{"formula": "Ba4GeN4", "sg": "P-1", "xc": "r2SCAN", "formation enthalpy [eV atom⁻¹]": -0.65}